Computed values

HSE06 on r²SCAN geometries predicts that a Ga atom (bonded to 5 O; to 6 O without the defect; 3.56 Å from the defect) at interstitial H (charge -1; as H on metal; nearest metals In at 1.8 Å, In at 2.5 Å, In at 2.9 Å, Zn at 3.3 Å and Zn at 3.5 Å) in amorphous oxide with a metal composition of In:Ga:Zn = 4:1:1 (remark: such values missed their lab check; a learned potential made the glass; usually not the lowest form at this charge; includes a lasting rearrangement of the glass) has a ⁷¹Ga quadrupole coupling constant (C_Q) of -19.2 MHz.
HSE06 on r²SCAN geometries predicts that a Ga atom (bonded to 4 O; 3.69 Å from the defect) at an O vacancy holding two H (charge 0; as two H on metals; the missing O was bonded to 2 Ga and 1 Zn; nearest metals Ga at 1.7 Å, Zn at 1.9 Å, Ga at 2.9 Å, Zn at 3.4 Å and Zn at 3.6 Å) in amorphous Ga-Zn oxide (Ga:Zn = 1:5) (remark: such values missed their lab check; a learned potential made the glass; includes a lasting rearrangement of the glass) has a ⁷¹Ga quadrupole coupling constant (C_Q) of 21.4 MHz.
LAK on r²SCAN geometries predicts that a Ga atom (bonded to 4 O; 2.71 Å from the defect) at an O vacancy (charge +2; the missing O was bonded to 3 Ga; nearest metals Ga at 1.7 Å, Ga at 2.1 Å, Ga at 2.7 Å, Ga at 2.7 Å and In at 3.3 Å) in a-InGaZnO$_4$ (cooling rate 3 K/ps) (remark: such values missed their lab check; a learned potential made the glass; includes a lasting rearrangement of the glass) has a ⁷¹Ga quadrupole coupling constant (C_Q) of 20.2 MHz.
LAK on r²SCAN geometries gives a Ga atom (with a share of the trapped electrons; neighbours O at 1.86, 1.89 and 1.90 Å; nearest metal In at 2.59 Å; 1.49 Å from the defect) at an O vacancy (charge 0; the missing O was bonded to 2 In and 1 Ga; nearest metals Ga at 1.5 Å, In at 1.8 Å, Zn at 3.2 Å, In at 3.3 Å and Zn at 3.4 Å) in amorphous oxide with a metal composition of In:Ga:Zn = 5:1:6 (remark: such values missed their lab check; a learned potential made the glass; includes a lasting rearrangement of the glass; the sign means little, as η is near 1) a ⁷¹Ga quadrupole coupling constant (C_Q) of 12.5 MHz and a quadrupolar asymmetry parameter η$_Q$ of 0.97.
LAK on r²SCAN geometries predicts that a Ga atom (bonded to 4 O; 3.90 Å from the defect) at an O vacancy holding two H (charge 0; as two H on metals; the missing O was bonded to 2 In and 1 Ga; nearest metals Ga at 1.9 Å, In at 2.1 Å, In at 2.2 Å, Ga at 3.6 Å and In at 3.7 Å) in amorphous In-Ga mixed oxide with a molar In-to-Ga ratio of 1:1 (remark: such values missed their lab check; a learned potential made the glass) has a ⁷¹Ga quadrupole coupling constant (C_Q) of 25.6 MHz.
LAK on r²SCAN geometries predicts that a Ga atom (bonded to 5 O; to 4 O without the defect; 2.46 Å from the defect) at interstitial H (charge +1; as a hydroxyl; nearest metals Zn at 2.4 Å, Ga at 2.4 Å, Ga at 2.5 Å, Ga at 2.5 Å and Zn at 2.6 Å) in amorphous oxide with a metal composition of In:Ga:Zn = 1:3:6 (remark: such values missed their lab check; a learned potential made the glass; includes a lasting rearrangement of the glass) has a ⁷¹Ga quadrupole coupling constant (C_Q) of -16.9 MHz.
r2SCAN meta-GGA predicts that a Ga atom (bonded to 4 O; 3.97 Å from the defect) at an O vacancy (charge +2; the missing O was bonded to 1 In and 2 Ga; nearest metals Ga at 2.0 Å, In at 2.4 Å, Ga at 2.5 Å, Ga at 3.4 Å and Ga at 3.7 Å) in amorphous In-Ga oxide (In:Ga = 1:5) (remark: such values missed their lab check; a learned potential made the glass; the structure isn't a minimum in HSE06; includes a lasting rearrangement of the glass) has a ⁷¹Ga quadrupole coupling constant (C_Q) of 13.2 MHz and a quadrupolar asymmetry parameter η$_Q$ of 0.42.
r2SCAN meta-GGA predicts that a Ga atom (bonded to 5 O; to 6 O without the defect; 2.58 Å from the defect) at an O vacancy (charge +2; the missing O was bonded to 4 Ga; nearest metals Ga at 1.9 Å, Ga at 2.1 Å, Ga at 2.4 Å, Ga at 2.6 Å and Ga at 3.1 Å) in amorphous form of Ga$_2$O$_3$ (remark: such values missed their lab check; a learned potential made the glass) has a ⁷¹Ga quadrupole coupling constant (C_Q) of 16.9 MHz and a quadrupolar asymmetry parameter η$_Q$ of 0.24.
r2SCAN meta-GGA predicts that a Ga atom (bonded to 5 O; 3.15 Å from the defect) at an O vacancy (charge +2; the missing O was bonded to 2 In and 1 Ga; nearest metals Ga at 2.4 Å, In at 2.6 Å, Ga at 3.2 Å, In at 3.3 Å and Zn at 3.4 Å) in amorphous oxide with a metal composition of In:Ga:Zn = 3:1:2 (remark: such values missed their lab check; a learned potential made the glass) has a ⁷¹Ga quadrupole coupling constant (C_Q) of 20.6 MHz and a quadrupolar asymmetry parameter η$_Q$ of 0.84.
HSE06 on r²SCAN geometries gives a Ga atom (bonded to 4 O; 3.80 Å from the defect) (the lower in coupling of 2 such) at an O vacancy holding one H (charge -1; as H on metal; the missing O was bonded to 4 Zn; nearest metals Zn at 1.6 Å, Zn at 1.8 Å, Zn at 1.9 Å, Zn at 2.1 Å and Zn at 2.9 Å) in amorphous Ga-Zn oxide (Ga:Zn = 1:2) (remark: such values missed their lab check; a learned potential made the glass; it may ionize in a larger cell; metals trap two of the electrons, and in HSE06 such forms are almost never as stable as charge +1) a ⁷¹Ga quadrupole coupling constant (C_Q) of -11.8 MHz.
LAK on r²SCAN geometries gives a Ga atom (bonded to 6 O at 1.86 to 2.16 Å) in amorphous oxide with a metal composition of In:Ga:Zn = 3:1:1 (defect-free quenched configuration #1) (remark: such values missed their lab check; a learned potential made the glass) a ⁷¹Ga quadrupole coupling constant (C_Q) of -26.0 MHz.
r2SCAN meta-GGA predicts that a Ga atom (neighbours O at 1.87, 1.95, 1.95 and 1.98 Å; H at 1.72 Å; nearest metal Zn at 2.90 Å; 1.72 Å from the defect) at interstitial H (charge -1; as H on metal; nearest metals Ga at 1.7 Å, In at 1.9 Å, Zn at 2.7 Å, In at 3.1 Å and Zn at 3.2 Å) in amorphous oxide with a metal composition of In:Ga:Zn = 1:1:2 (remark: such values missed their lab check; a learned potential made the glass; usually not the lowest form at this charge) has a ⁷¹Ga quadrupole coupling constant (C_Q) of 16.4 MHz and a quadrupolar asymmetry parameter η$_Q$ of 0.46.
LAK on r²SCAN geometries predicts that a Ga atom (bonded to 4 O; 3.97 Å from the defect) at interstitial H (charge -1; as H on metal; nearest metals Zn at 1.8 Å, In at 1.9 Å, Zn at 3.0 Å, Zn at 3.1 Å and In at 3.2 Å) in amorphous In-Ga-Zn oxide (In:Ga:Zn = 4:2:3) (remark: such values missed their lab check; a learned potential made the glass; usually not the lowest form at this charge) has a ⁷¹Ga quadrupole coupling constant (C_Q) of 13.7 MHz.
HSE06 on r²SCAN geometries gives a Ga atom (bonded to 5 O at 1.86 to 2.24 Å) in amorphous In-Ga-Zn oxide (In:Ga:Zn = 3:2:1) (defect-free, quenched sample 2) (remark: such values missed their lab check; a learned potential made the glass) a ⁷¹Ga quadrupole coupling constant (C_Q) of 11.5 MHz.
LAK on r²SCAN geometries gives a Ga atom (bonded to 4 O; 3.73 Å from the defect) at an O vacancy (charge +2; the missing O was bonded to 1 In, 1 Ga and 2 Zn; nearest metals Ga at 2.0 Å, Zn at 2.1 Å, Zn at 2.6 Å, In at 2.7 Å and Zn at 3.2 Å) in amorphous oxide with a metal composition of In:Ga:Zn = 1:1:4 (remark: such values missed their lab check; a learned potential made the glass; includes a lasting rearrangement of the glass) a ⁷¹Ga quadrupole coupling constant (C_Q) of 9.3 MHz.
LAK on r²SCAN geometries gives a Ga atom (bonded to 4 O at 1.83 to 1.86 Å) (the 3rd highest in coupling of 3 such) in amorphous oxide with a metal composition of In:Ga:Zn = 2:2:1 (defect-free quenched configuration #8) (remark: such values missed their lab check; a learned potential made the glass) a ⁷¹Ga quadrupole coupling constant (C_Q) of -9.7 MHz.
HSE06 on r²SCAN geometries gives a Ga atom (bonded to 5 O; to 4 O without the defect; 3.91 Å from the defect) at an O vacancy (charge 0; the missing O was bonded to 3 Ga; nearest metals Ga at 1.4 Å, Ga at 1.6 Å, Ga at 2.1 Å, Ga at 2.8 Å and Ga at 3.4 Å) in amorphous oxide with a metal composition of In:Ga:Zn = 1:4:1 (remark: such values missed their lab check; a learned potential made the glass) a ⁷¹Ga quadrupole coupling constant (C_Q) of 17.1 MHz.
r2SCAN meta-GGA predicts that a Ga atom (bonded to 5 O; to 4 O without the defect; 2.86 Å from the defect) at interstitial H (charge -1; as a hydroxyl; nearest metals In at 2.6 Å, In at 2.6 Å, In at 2.7 Å, Ga at 2.8 Å and Ga at 2.9 Å) in amorphous In-Ga oxide (In:Ga = 3:1) (remark: such values missed their lab check; a learned potential made the glass; it may ionize in a larger cell; metals trap two of the electrons, and in HSE06 such forms are almost never as stable as charge +1) has a ⁷¹Ga quadrupole coupling constant (C_Q) of -13.8 MHz and a quadrupolar asymmetry parameter η$_Q$ of 0.28.
r2SCAN meta-GGA gives a Ga atom (bonded to 5 O; 2.40 Å from the defect) at an O vacancy holding two H (charge +2; as one H on metal and a hydroxyl; the missing O was bonded to 1 In and 2 Ga; nearest metals Ga at 2.0 Å, In at 2.0 Å, Ga at 2.5 Å, Zn at 3.5 Å and Ga at 3.5 Å) in amorphous In-Ga-Zn oxide (In:Ga:Zn = 2:3:1) (remark: such values missed their lab check; a learned potential made the glass) a ⁷¹Ga quadrupole coupling constant (C_Q) of -14.5 MHz and a quadrupolar asymmetry parameter η$_Q$ of 0.68.
HSE06 on r²SCAN geometries gives a Ga atom (bonded to 4 O; to 5 O without the defect; 2.38 Å from the defect) at an O vacancy holding two H (charge +2; as one H on metal and a hydroxyl; the missing O was bonded to 1 In, 2 Ga and 1 Zn; nearest metals Zn at 1.8 Å, In at 2.0 Å, Ga at 2.4 Å, Ga at 2.8 Å and Ga at 3.2 Å) in amorphous oxide with a metal composition of In:Ga:Zn = 1:2:1 (remark: such values missed their lab check; a learned potential made the glass; includes a lasting rearrangement of the glass) a ⁷¹Ga quadrupole coupling constant (C_Q) of 23.5 MHz.
r2SCAN meta-GGA gives a Ga atom (bonded to 4 O; 3.93 Å from the defect) at interstitial H (charge -1; as H on metal; nearest metals Zn at 1.7 Å, In at 2.0 Å, Ga at 2.7 Å, In at 3.2 Å and In at 3.3 Å) in amorphous oxide with a metal composition of In:Ga:Zn = 2:1:1 (remark: such values missed their lab check; a learned potential made the glass; usually not the lowest form at this charge) a ⁷¹Ga quadrupole coupling constant (C_Q) of -19.5 MHz and a quadrupolar asymmetry parameter η$_Q$ of 0.42.
HSE06 on r²SCAN geometries predicts that a Ga atom (bonded to 5 O; to 4 O without the defect; 3.76 Å from the defect) at an O vacancy (charge 0; the missing O was bonded to 1 In and 3 Ga; nearest metals In at 1.8 Å, Ga at 1.9 Å, Ga at 2.3 Å, Ga at 2.3 Å and Ga at 3.2 Å) in amorphous In-Ga mixed oxide with a molar In-to-Ga ratio of 1:2 (remark: such values missed their lab check; a learned potential made the glass) has a ⁷¹Ga quadrupole coupling constant (C_Q) of -9.2 MHz.
r2SCAN meta-GGA gives a Ga atom (with a share of the trapped electrons; neighbours O at 1.89, 1.91 and 1.95 Å; nearest metal Ga at 2.48 Å; 3.94 Å from the defect) at interstitial H (charge -1; as a hydroxyl; nearest metals Ga at 2.3 Å, Zn at 2.4 Å, Ga at 2.5 Å, Ga at 2.6 Å and Ga at 2.7 Å) in amorphous Ga-Zn mixed oxide with a molar Ga-to-Zn ratio of 5:1 (remark: such values missed their lab check; a learned potential made the glass; metals trap two of the electrons, and in HSE06 such forms are almost never as stable as charge +1; includes a lasting rearrangement of the glass) a ⁷¹Ga quadrupole coupling constant (C_Q) of -24.5 MHz and a quadrupolar asymmetry parameter η$_Q$ of 0.39.
LAK on r²SCAN geometries gives a Ga atom (bonded to 4 O; 3.21 Å from the defect) at interstitial H (charge -1; as H on metal; nearest metals Zn at 1.8 Å, In at 1.9 Å, Ga at 2.7 Å, In at 3.2 Å and Ga at 3.2 Å) in amorphous oxide with a metal composition of In:Ga:Zn = 1:3:2 (remark: such values missed their lab check; a learned potential made the glass; usually not the lowest form at this charge) a ⁷¹Ga quadrupole coupling constant (C_Q) of -16.2 MHz.